Simulation summary

Task: estimate the GGA-PBEsol result for Cs2AuI (space group R-3m).
Answer: shear modulus (Hill average) 4.49 GPa, Young's modulus (Hill average) 11.70 GPa, elastic constant C11 15.63 GPa, elastic constant C12 5.41 GPa and elastic constant C13 8.36 GPa

Task: estimate the GGA-PBEsol result for InB3N4 (space group Pm).
Answer: shear modulus (Hill average) 109.5 GPa, Young's modulus (Hill average) 280.9 GPa, Poisson's ratio (Hill average) 0.283, longitudinal speed of sound in a polycrystal 8.618 km/s, transverse speed of sound in a polycrystal 4.738 km/s and elastic Debye temperature 765.8 K

Q: What does GGA-PBEsol give for Cd3Zn2Se3STe (space group Cm)?
A: The shear modulus (Hill average) is 19.49 GPa, the Young's modulus (Hill average) is 52.23 GPa, the highest zone-centre vibration of the computed cell is 299.1 cm⁻¹, the energy of mixing from Cd3Zn2Se4Te and Cd3Zn2S4Te in the Imm2 structure is -0.112 meV/atom, the Poisson's ratio (Hill average) is 0.340 and the longitudinal speed of sound in a polycrystal is 3.812 km/s.

Task: estimate the MACE-MPA-0 (machine-learned potential) result for orthorhombic LuAlTa2O8 (space group Imm2, No. 44).
Answer: shear modulus (Hill average) 89.17 GPa, Young's modulus (Hill average) 232.1 GPa, Poisson's ratio (Hill average) 0.301, longitudinal speed of sound in a polycrystal 6.223 km/s, transverse speed of sound in a polycrystal 3.319 km/s and elastic Debye temperature 484.5 K

Task: estimate the SevenNet-l3i5 (machine-learned potential) result for orthorhombic HfZrTi2N4 (space group Pmm2, No. 25).
Answer: shear modulus (Hill average) 131.8 GPa, Young's modulus (Hill average) 341.2 GPa, Poisson's ratio (Hill average) 0.294, longitudinal speed of sound in a polycrystal 7.446 km/s, transverse speed of sound in a polycrystal 4.022 km/s and elastic Debye temperature 605.9 K

Task: estimate the GGA-PBEsol result for rhombohedral ordered Hf0.75Ti0.25S2 (space group R-3m, No. 166).
Answer: shear modulus (Hill average) 31.32 GPa, Young's modulus (Hill average) 76.92 GPa, highest zone-centre vibration of the computed cell 336.3 cm⁻¹, Poisson's ratio (Hill average) 0.228, longitudinal speed of sound in a polycrystal 4.026 km/s and transverse speed of sound in a polycrystal 2.390 km/s

Task: estimate the PET-OMat-S (machine-learned potential) result for ScNiAs (space group F-43m).
Answer: shear modulus (Hill average) 73.48 GPa, Young's modulus (Hill average) 179.1 GPa, elastic constant C11 195.8 GPa, elastic constant C12 61.44 GPa, elastic constant C44 78.01 GPa and Poisson's ratio (Hill average) 0.219

Task: estimate the PET-OMat-S (machine-learned potential) result for tetragonal GaAl2As2Sb (space group I-4m2, No. 119).
Answer: shear modulus (Hill average) 33.61 GPa, Young's modulus (Hill average) 84.27 GPa, elastic constant C11 107.6 GPa, elastic constant C12 21.81 GPa, elastic constant C13 41.58 GPa and elastic constant C33 87.69 GPa

Q: What does MACE-MPA-0 (machine-learned potential) give for CsAgSn2O3 (space group C2)?
A: The shear modulus (Hill average) is 7.77 GPa, the Young's modulus (Hill average) is 19.85 GPa, the Poisson's ratio (Hill average) is 0.278, the longitudinal speed of sound in a polycrystal is 2.266 km/s, the transverse speed of sound in a polycrystal is 1.256 km/s and the elastic Debye temperature is 141.8 K.

Q: What does PET-OMat-S (machine-learned potential) give for rhombohedral Ni2PtAg3Bi6 (space group R-3, No. 148)?
A: The shear modulus (Hill average) is 21.70 GPa, the Young's modulus (Hill average) is 58.68 GPa, the highest zone-centre vibration of the computed cell is 168.1 cm⁻¹, the energy of mixing from PtAgBi2 and NiAgBi2 in the P-3m1 structure is 0.514 meV/atom, the Poisson's ratio (Hill average) is 0.352 and the longitudinal speed of sound in a polycrystal is 2.950 km/s.

Task: estimate the PET-OMAD-S (machine-learned potential) result for orthorhombic Ga3AlSb2P2 (space group Cmm2, No. 35).
Answer: shear modulus (Hill average) 33.59 GPa, Young's modulus (Hill average) 85.37 GPa, Poisson's ratio (Hill average) 0.271, Vickers hardness (empirical estimate) 5.071 GPa, longitudinal speed of sound in a polycrystal 4.789 km/s and transverse speed of sound in a polycrystal 2.684 km/s

Q: What does PET-OMat-S (machine-learned potential) give for tetragonal K2CaCdP2 (space group P-4m2, No. 115)?
A: The shear modulus (Hill average) is 16.27 GPa, the Young's modulus (Hill average) is 40.71 GPa, the elastic constant C11 is 56.46 GPa, the elastic constant C12 is 12.98 GPa, the elastic constant C13 is 15.90 GPa and the elastic constant C33 is 43.72 GPa.

Task: estimate the MACE-MPA-0 (machine-learned potential) result for orthorhombic GaAlBSb3 (space group Imm2, No. 44).
Answer: shear modulus (Hill average) 24.58 GPa, Young's modulus (Hill average) 64.96 GPa, Poisson's ratio (Hill average) 0.322, Vickers hardness (empirical estimate) 3.711 GPa, longitudinal speed of sound in a polycrystal 4.279 km/s and transverse speed of sound in a polycrystal 2.194 km/s

Task: estimate the HSE result for monoclinic BaIn2O4 (space group P2_1/m, No. 11).
Answer: shear modulus (Hill average) 43.49 GPa, Young's modulus (Hill average) 115.3 GPa, Poisson's ratio (Hill average) 0.325, longitudinal speed of sound in a polycrystal 5.070 km/s, transverse speed of sound in a polycrystal 2.580 km/s and elastic Debye temperature 344.1 K

Q: What does SevenNet-0 (machine-learned potential) give for tetragonal SrPbCl4 (space group P4/mmm, No. 123)?
A: The shear modulus (Hill average) is 11.03 GPa, the Young's modulus (Hill average) is 29.77 GPa, the elastic constant C11 is 47.29 GPa, the elastic constant C12 is 32.96 GPa, the elastic constant C13 is 19.20 GPa and the elastic constant C33 is 60.83 GPa.

Task: estimate the PET-OMat-S (machine-learned potential) result for monoclinic In6P3SbAs2 (space group C2/m, No. 12).
Answer: shear modulus (Hill average) 23.79 GPa, Young's modulus (Hill average) 62.73 GPa, highest zone-centre vibration of the computed cell 230.6 cm⁻¹, Poisson's ratio (Hill average) 0.319, longitudinal speed of sound in a polycrystal 3.787 km/s and transverse speed of sound in a polycrystal 1.954 km/s